## amorphous SiO2 surface bearing 4.1 OH groups per nm², reaction [C6H4N3]* + RuO4 → [C6H4N3]O2RuO2* at a full inhibitor layer of benzotriazole (bound by benzotriazole + OH* → C6H4N3* + H2O; 2.1 per nm²), less one molecule per cell,, supercell area 1.45 nm², p_gas = 10 Pa
transition-state theory on HSE06-D3(BJ)//r2SCAN+rVV10 results
remark: not checked against measurements; a higher saddle may lie on the way; an unconfirmed saddle; one patch of a glass that a learned potential made; the reference layer relaxed to a lower form; the slab has a lower form; with estimated vibrations
Arrhenius activation energy at 250 °C, relative to the adsorbed state: 0.71 eV
log10 of the first-order rate constant for reaction of the adsorbed species, in s⁻¹, at 250 °C: 5.2
log10 of the reverse rate constant in s⁻¹ at 250 °C: -5.2
log10 of the forward rate per site in s⁻¹ at 250 °C, ignoring the reverse reaction: -1.9

## amorphous HfO2 with 6.7 OH per nm², reaction O-H* + Ru(tmm)(CO)3 → O-Ru(CO)3(tmm·H)* (Ru(tmm)(CO)3 = tricarbonyl(trimethylenemethane)ruthenium) at a full inhibitor layer of (dimethylamino)trimethylsilane (bound by SiMe3(NMe2) + H* → SiC3H9* + C2H7N; 2.5 per nm²), 1.19 nm² cell, gas at 10 Pa
transition-state theory on ωB97M-V//r2SCAN+rVV10 results
remark: not checked against measurements; from a constrained structure, not a true saddle; one patch of a glass that a learned potential made; with estimated vibrations
Arrhenius activation energy at 250 °C, relative to the adsorbed state: 2.29 eV
log10 of the first-order rate constant for reaction of the adsorbed species, in s⁻¹, at 250 °C: -10.2
log10 of the reverse rate constant in s⁻¹ at 250 °C: 1.0
log10 of the forward rate per site in s⁻¹ at 250 °C, ignoring the reverse reaction: -16.8

## Ru(0001) (clean surface), reaction MoCl5 → MoCl5* (between the inhibitors) at a full inhibitor layer of ethanol (bound by EtOH → C2H5O* + ½ H2; 5.7 per nm²), supercell area 1.57 nm², p_gas = 10 Pa
transition-state theory on rev-vdW-DF2//r2SCAN+rVV10 results
remark: not checked against measurements; from a constrained structure, not a true saddle; the adsorbed precursor is ionized, so this holds only at about one per cell; the inhibitors move aside, over an unknown barrier; the top may be a constrained point on the way into the layer; with estimated vibrations
Arrhenius activation energy at 400 °C, relative to the adsorbed state: 0.39 eV
log10 of the first-order rate constant for reaction of the adsorbed species, in s⁻¹, at 400 °C: 9.3

## Mo(110) (clean surface), reaction SiMe2(nBu)(NMe2) → C8H20NSi* + H* (by C-H scission; SiMe2(nBu)(NMe2) = butyl(dimethylamino)dimethylsilane), supercell area 1.12 nm², p_gas = 10 Pa
transition-state theory on r2SCAN+rVV10 results
remark: this method missed its lab check on sticking probabilities; crowded by its periodic images
Arrhenius activation energy at 250 °C, relative to the adsorbed state: 0.32 eV
log10 of the attempt frequency for reaction from the adsorbed state in s⁻¹ at 250 °C: 12.5
log10 of the first-order rate constant for reaction of the adsorbed species, in s⁻¹, at 250 °C: 9.5
log10 of the reverse rate constant in s⁻¹ at 250 °C: -0.1
log10 of the reaction probability at 250 °C: 0.0

## a-Si3N4 with 4.3 NH2/nm² and 4.3 NH/nm², reaction Ru(tmm)(CO)3 → Ru(tmm)(CO)2* + CO (Ru(tmm)(CO)3 = tricarbonyl(trimethylenemethane)ruthenium) at a full inhibitor layer of hexafluoroacetylacetone (enol) (bound by Hhfac + NH2* → C5HO2F6* + NH3; 1.7 per nm²), less one molecule per cell,, supercell area 1.16 nm², p_gas = 10 Pa
transition-state theory on ωB97M-V//r2SCAN+rVV10 results
remark: not checked against measurements; an unconfirmed saddle; its edge-sharing tetrahedra may be unusually reactive; one patch of a glass that a learned potential made; the slab has a lower form; with estimated vibrations
Arrhenius activation energy at 250 °C, relative to the adsorbed state: 1.80 eV
log10 of the first-order rate constant for reaction of the adsorbed species, in s⁻¹, at 250 °C: -3.9
log10 of the reverse rate constant in s⁻¹ at 250 °C: 4.9
log10 of the reaction probability at 250 °C: -14.5

## bare W(110), reaction SiH(NMe2)3 → Si(NMe2)3* + H* (SiH(NMe2)3 = tris(dimethylamino)silane) at a full inhibitor layer of aniline (bound by aniline → C6H6N* + ½ H2; 2.0 per nm²), 1.48 nm² cell, gas at 10 Pa
transition-state theory on r2SCAN+rVV10 results
remark: not checked against measurements; its electronic state is in doubt; with estimated vibrations
Arrhenius activation energy at 250 °C, relative to the adsorbed state: 0.48 eV
log10 of the attempt frequency for reaction from the adsorbed state in s⁻¹ at 250 °C: 10.3
log10 of the first-order rate constant for reaction of the adsorbed species, in s⁻¹, at 250 °C: 5.7

## Cu(111) (clean surface), reaction HfCl4 → HfCl3* + Cl* at a full inhibitor layer of 1-octanethiol (bound by OctSH → C8H17S* + ½ H2; 6.1 per nm²), supercell area 1.48 nm², p_gas = 10 Pa
transition-state theory on rev-vdW-DF2//r2SCAN+rVV10 results
remark: not checked against measurements; from a constrained structure, not a true saddle; the inhibitors move aside, over an unknown barrier; with estimated vibrations
Arrhenius activation energy at 250 °C, relative to the adsorbed state: 3.59 eV
log10 of the first-order rate constant for reaction of the adsorbed species, in s⁻¹, at 250 °C: -21.8
log10 of the reaction probability at 250 °C: -36.6

## amorphous Al2O3 with 7.2 OH per nm², reaction O-H* + WCl5 → O-WCl4* + HCl at a full inhibitor layer of (dimethylamino)trimethylsilane (bound by SiMe3(NMe2) + H* → SiC3H9* + C2H7N; 2.7 per nm²), less one molecule per cell,, 1.11 nm² cell, gas at 10 Pa
transition-state theory on r2SCAN+rVV10 results
remark: not checked against measurements; an unconfirmed saddle; one patch of a glass that a learned potential made; the slab has a lower form; with estimated vibrations
Arrhenius activation energy at 400 °C, relative to the adsorbed state: 0.30 eV
log10 of the attempt frequency for reaction from the adsorbed state in s⁻¹ at 400 °C: 13.8
log10 of the first-order rate constant for reaction of the adsorbed species, in s⁻¹, at 400 °C: 11.6
log10 of the reverse rate constant in s⁻¹ at 400 °C: 8.5
log10 of the reaction probability at 400 °C: 0.0